Computed values

Compound & Symmetry & Case & Theory & Remark & Result \\
\hline
reaction Rh(CO)(NO)(g) + e⁻ → Rh(CO)⁺(g) + NO(g) + 2e⁻ & - & - & ωB97M-V//ωB97X-D3(BJ) & not checked against measurements; unsure, as CCSD(T) disagrees & thermochemical threshold energy at 0 K 9.44 eV \\
3R-MoS2 & R3m & interstitial Si, with the pure elements as reservoirs & r²SCAN+rVV10 with HSE06 band edges & a lower state may be missing; not checked against measurements & formation energy with Fermi level in mid gap 3.01 eV; most stable charge with Fermi level in mid gap 2 e \\
gas-phase reaction AlMe2(OtBu) → AlMe(OtBu) + Me & - & - & a collision-limit estimate on ωB97M-V//PBE0-D3(BJ) & not checked against measurements & log10 of an upper bound on the high-pressure rate constant in s⁻¹ (200 °C) -21.2; log10 of an upper bound on the high-pressure rate constant in s⁻¹ (300 °C) -14.3; log10 of an upper bound on the high-pressure rate constant in s⁻¹ (400 °C) -9.5 \\
free pair of neutral neon and rhenium atoms & - & unrestricted formalism, lowest electronic state obtained & scalar-relativistic r²SCAN & - & net number of unpaired spins (2 Å apart) 5; net number of unpaired spins (2.2 Å apart) 5; net number of unpaired spins (2.4 Å apart) 5; net number of unpaired spins (2.6 Å apart) 5; net number of unpaired spins (2.8 Å apart) 5; net number of unpaired spins (3 Å apart) 5 \\
α-Al2O3 & - & Zr on the Al site, charge 0, spin 1/2, about C1 symmetry, nucleus: Al with 6 O at 1.83 to 1.98 Å, 3.64 Å from the atom with the most spin & DD-PBE0 on HSE06 geometries & - & quadrupole coupling eQVzz/h of ²⁷Al -3.18 MHz; net spin on the atom (in its Voronoi cell) 0.003 electrons \\
unsupported (110) nanosheet comprising 8 cationic layers of orthorhombic Pca21-ZrO2 & - & biaxially strained by +1.5%, bare surfaces, polar axis [001] & r²SCAN+rVV10 & this method missed its lab check & change from the bulk in the spacing between cation layers 1 and 2 (counted from the surface, mean of both faces) -18.9 %; change from the bulk in the spacing between cation layers 2 and 3 (counted from the surface, mean of both faces) 8.8 %; change from the bulk in the spacing between cation layers 3 and 4 (counted from the surface, mean of both faces) -6.8 %; change from the bulk in the spacing between cation layers 4 and 5 (counted from the surface, mean of both faces) 4.0 % \\
free pair of neutral nitrogen and platinum atoms & - & lowest state identified, atoms colliding head-on, vs. initial relative kinetic energy & scalar-relativistic r²SCAN & not checked against measurements; lacks spin-orbit coupling, which matters here & distance of closest approach (at 1 eV) 1.345 Å; distance of closest approach (at 3 eV) 1.304 Å; distance of closest approach (at 10 eV) 1.206 Å; distance of closest approach (at 30 eV) 1.061 Å; distance of closest approach (at 100 eV) 0.860 Å \\
gaseous ZrCl2(OH) & - & name: dichloro(hydroxo)zirconium & B2GP-PLYP-D3(BJ)//ωB97X-D3(BJ) & not checked against measurements & vertical ionization energy 7.58 eV; adiabatic ionization energy 7.38 eV; vertical electron affinity 0.87 eV; adiabatic electron affinity 0.98 eV; anion vertical detachment energy 1.24 eV \\
bare (001) surface of the monoclinic polymorph of HfO2 & - & ordered monolayer of the carboxylic acid C7H6O2 (R-COOH → RCOO* + H*, R = phenyl, H* on a surface anion), coverage 3.79 molecules nm⁻², 2 per surface cell & BEEF-vdW on rev-vdW-DF2 geometries & this kind of calculation missed its lab check; such changes were mostly too negative; includes a rearrangement of the surface & change in work function on coating (the step in the vacuum level, with no band bending) -2.23 eV \\
amorphous In-Zn-O with In:Zn = 1:2 & - & Zn atom (bonded to 4 O; 3.28 Å from the defect) at an O vacancy (charge +2; the missing O was bonded to 1 In and 3 Zn; nearest metals In at 2.3 Å, Zn at 2.4 Å, Zn at 2.5 Å, Zn at 2.7 Å and Zn at 3.3 Å) & LAK on r²SCAN geometries & such values missed their lab check; a learned potential made the glass & quadrupole coupling C_Q of ⁶⁷Zn 9.6 MHz \\
Si in place of one Rh atom 0.8 Å below the Si-terminated MnP-type RhSi(011) surface & - & crystal axes b, a, c in order of increasing length & BEEF-vdW on rescaled rev-vdW-DF2 geometries & the same calculation in rev-vdW-DF2 missed its lab check on pure metals; metastable, as a structure with a displaced host atom lies lower; reference state: a whole plane shifted sideways, so it may depend on the slab's size & segregation energy (from the like site 3.3 Å deep, negative if this site is favored) -0.47 eV \\
adsorbate-free Mo(110) & - & surface Mo atom (bonded to H and 10 Mo, and to C of the adsorbate; level with the adsorbate-free surface's top heavy atom) beside reacted thiophene (rearranged), coverage 0.89 × 10¹⁴ cm⁻² & RPBE ΔSCF on r²SCAN+rVV10 geometries & its lab check passed, but had no case like this; other products may be lower & core-level Mo 3d5/2 binding energy (from the Fermi level, calibrated to one measured line) 227.83 eV; core-level Mo 3d5/2 binding-energy shift (relative to the substrate's own line) -0.06 eV \\
gas-phase reaction Ir(Me-amd)(CO)2 → Ir(Me-amd)(CO) + CO & - & Me-amd: N,N'-dimethylacetamidinate & CCSD(T)//PBE0-D3(BJ) & not checked against measurements & reaction enthalpy at 298 K 270.3 kJ/mol \\
dehydrated amorphous SiO2 with strained, exposed Si sites and 1.4 free OH/nm² & - & reacted hexafluorobutadiene (inserted into a surface Si-O bond), coverage 0.69 × 10¹⁴ cm⁻² & r²SCAN on r²SCAN+rVV10 geometries & one small patch, and a learned potential made the glass; the surface is metastable, as it has a lower form; other products may be lower & shift of the vacuum level by the adsorbate (relative to the adsorbate-free surface) 0.06 eV \\
3-layer stack of WSi2N4 in AbBcBbA BcCaCcB CaAbAaC stacking & - & registry given bottom first, anions in caps & DFT (LDA) & not checked against measurements & valence band maximum relative to the vacuum above -5.053 eV; conduction band minimum relative to the vacuum above -3.278 eV \\
gas-phase reaction Bi(NCO)3 → Bi(NCO)2 + NCO & - & - & a collision-limit estimate on ωB97M-V//PBE0-D3(BJ) & not checked against measurements & log10 of an upper bound on the high-pressure rate constant in s⁻¹ (200 °C) -12.9; log10 of an upper bound on the high-pressure rate constant in s⁻¹ (300 °C) -7.3; log10 of an upper bound on the high-pressure rate constant in s⁻¹ (400 °C) -3.4 \\
the reaction WOF4(g) + 5 SiH3Cl(g) → WSi2(s) + 2 SiF2(g) + SiO(g) + 5 H2(g) + 5 HCl(g) & - & - & optB88-vdW//rev-vdW-DF2 & this method missed its lab check, putting depositions too far uphill & electronic reaction energy 4.35 eV; reaction free energy with each gas at 1 bar (200 °C) -0.08 eV; reaction free energy with each gas at 1 bar (300 °C) -0.93 eV; reaction free energy with each gas at 1 bar (400 °C) -1.78 eV \\
gas-phase reaction MoO2Cl2(OMe2) → MoO2Cl2 + Me2O & - & - & PBE0-D3(BJ) & - & Mo-O distance to the leaving ligand in the reactant 2.488 Å; total Wiberg-Mayer bond order to the leaving ligand 0.14; relaxed force constant of the bond that breaks 30 N/m; Bader charge on the leaving ligand in the reactant 0.03 e; electronic dissociation energy to unrelaxed fragments 71 kJ/mol \\
the gas-phase reaction Zr(N(CH3)2)4 + cyclo[OSiH2OSiH2] → Zr(OSiH2OSiH2N(CH3)2)(N(CH3)2)3 & - & second reactant: a molecular model of a siloxane ring of two Si; surface modeled: silica & ωB97M-V//ωB97X-D3(BJ) & not checked against measurements; the new group bends back onto the metal, which a surface may not allow & reaction enthalpy at 298 K -203.7 kJ/mol; Gibbs energy of reaction at 100 °C and 1 bar -133.2 kJ/mol; Gibbs energy of reaction at 200 °C and 1 bar -114.7 kJ/mol; Gibbs energy of reaction at 300 °C and 1 bar -96.5 kJ/mol; Gibbs energy of reaction at 400 °C and 1 bar -78.6 kJ/mol \\
gas-phase reaction Zn(SH)2 → Zn(SH) + SH & - & - & a collision-limit estimate on CCSD(T)//PBE0-D3(BJ) & not checked against measurements & log10 of an upper bound on the high-pressure rate constant in s⁻¹ (200 °C) -21.8; log10 of an upper bound on the high-pressure rate constant in s⁻¹ (300 °C) -14.9; log10 of an upper bound on the high-pressure rate constant in s⁻¹ (400 °C) -10.1 \\
amorphous indium gallium zinc oxide with an atomic ratio of In:Ga:Zn = 3:1:1 & - & O atom (neighbours Ga at 1.86 Å (which has 4 O), In at 2.12 Å (5 O), In at 2.37 Å (6 O); 2.2 Å from the defect) at an O vacancy (charge +2; the missing O was bonded to 2 In and 1 Ga; nearest metals Ga at 1.9 Å, In at 2.2 Å, In at 2.2 Å, In at 3.4 Å and In at 3.8 Å), broadening = 1 eV, energy calibrated to expt. ZnO peak & r²SCAN with half a core hole & such values missed their lab check; a learned potential made the glass; includes a lasting rearrangement of the glass & onset of the O K-edge absorption (where the cross-section reaches 0.25 Mb) 531.16 eV; centroid of the O K-edge absorption (over 528 to 548 eV) 538.38 eV; peak energy of the O K-edge absorption (1st of 4 peaks) 533.8 eV; peak energy of the O K-edge absorption (2nd of 4 peaks) 536.3 eV; peak energy of the O K-edge absorption (3rd of 4 peaks) 543.5 eV; peak energy of the O K-edge absorption (4th of 4 peaks) 546.0 eV \\
the Σ53 (6-41)[11-2] symmetric tilt grain boundary in bcc Ta & - & - & DFT (r2SCAN) & this method missed its lab check; may depend on the cell's size & grain boundary energy 1.459 J/m²; excess volume per area 0.20 Å \\
bare W(110) & - & reaction [C2H5S]* + HfCp(NMe2)3 → NMe2* + [C2H5S]Hf(C5H5)(NMe2)2 (HfCp(NMe2)3 = (cyclopentadienyl)tris(dimethylamido)hafnium) at a full inhibitor layer of ethanethiol (bound by EtSH → C2H5S* + ½ H2; 6.1 per nm²), 1.48 nm² cell & optB88-vdW//r²SCAN+rVV10 & not checked against measurements; from a constrained structure, not a true saddle & transition-state energy (relative to the separated reactants) 5.95 eV; activation barrier (from the adsorbed state) 6.53 eV \\
the gas-phase reaction Hf(CH3)2Cp2 + Si(O)(OSiH3)2 → Hf(OSi(CH3)(OSiH3)2)(CH3)Cp2 & - & second reactant: a molecular model of a silanone, which is an Si=O; surface modeled: silica & ωB97X-D3(BJ) & - & Hirshfeld charge on the Hf in the product 0.58 e; Hirshfeld charge on the Si at the reaction site in the product 0.54 e \\
polar o-HfO2 with 6.25% of the cations replaced by Al, placed by filling adjacent cation planes normal to its b axis in turn, and 1.56% of the O sites vacant for compensation & - & 0 GPa, relaxed Hf30Al2O63 supercell, single domain, 1-axis on the long axis, 3-axis on the polarization vector as defined from cubic fluorite & DFT (LDA) & not checked against measurements & piezoelectric constant e33 -1.65 C/m²; piezoelectric constant e31 -1.67 C/m²; piezoelectric constant e32 -1.49 C/m²; piezoelectric constant e15 -0.20 C/m²; piezoelectric constant e24 0.75 C/m² \\
amorphous In-Ga-O with In:Ga = 1:5 & - & Ga atom (bonded to 5 O at 1.85 to 2.03 Å), defect-free, melt-quenched sample 1 & LAK on r²SCAN geometries & such values missed their lab check; a learned potential made the glass & quadrupole coupling C_Q of ⁷¹Ga -17.9 MHz \\
the gas-phase dissociative electron attachment e⁻ + TiCl3(OMe) → TiCl2(OMe) + Cl⁻ & - & - & B2GP-PLYP-D3(BJ)//ωB97X-D3(BJ) & not checked against measurements & thermochemical threshold energy at 0 K 0.63 eV \\
MgCp2 adsorbed on hydroxylated bixbyite Y2O3(111), with 3.1 bridging OH per nm² & - & molecular adsorption, coverage 0.52 nm⁻² & r²SCAN+rVV10 & partly dissociated, with a bond stretched by over 18% & shortest bond from adsorbate C to surface Y 2.99 Å; shortest bond from adsorbate Mg to surface O 1.91 Å; largest change in Mg-C bond length on adsorption 1.882 Å; largest change in C-C bond length on adsorption -0.013 Å \\
Cl in the Σ = 5 (210) symmetric tilt boundary of fcc Ir, tilt axis [001] & - & replacing Ir, 1.21 solute atoms per nm² & r²SCAN + Landauer transport & this method missed its lab check on pure metals' clean boundaries; may not be converged & specific resistance added to the clean boundary's 0.046 fΩ m²; specific resistance 0.504 fΩ m²; mean electron reflection probability 50.8 %; Landauer conductance per area 1.009 ×10¹⁵ S/m² \\
O on Se's site beside a vacancy of Se across the layer in free-standing monolayer 2H-WSe2 & - & - & rev-vdW-DF2 & - & most stable charge with Fermi level in mid gap 0.00 e \\
α-In2Se3-structured In2S3 single layer & - & uniform polarization reversal at fixed lattice & PBEsol in Quantum ESPRESSO on VASP's geometries & not checked against measurements & switching barrier 29.74 meV per 5-atom cell \\
free pair of neutral niobium and lanthanum atoms & - & unrestricted formalism, lowest electronic state obtained & scalar-relativistic MP2 & less sure, as one determinant describes the pair poorly; unlike r2SCAN's & net number of unpaired spins (2.2 Å apart) 0.00 \\